First-principles data

| formula | space group | system | functional | remark | result |
|---|---|---|---|---|---|
| SrPtAl2Si | I4mm | (100) surface, 8.4 Å film | SCAN+rVV10 | doubtful: it includes the strain energy of another functional's geometry | surface formation energy 1.36 J m⁻² |
| MnFe2Ni | P3m1 | (11-20) surface, 3.7 Å film | DFT (r2SCAN) | doubtful: the cells may differ in a second way, such as a distortion that only some of them made, so their differences needn't come from the stated change | surface formation energy 1.87 J m⁻² |
| Ba2TaAs3 | Cmcm | - | r2SCAN+D3(BJ)-ATM | - | density of states within about 0.4 eV of the Fermi energy 0.250 states/eV per atom |
| Hf$_2$PdAl$_3$ | P6$_3$/mmc | silicon atom occupying an aluminum lattice site, on 1 of 18 sublattice sites | hybrid DFT (HSE06) | - | substitution energy E$_{sub}$ -0.14 eV |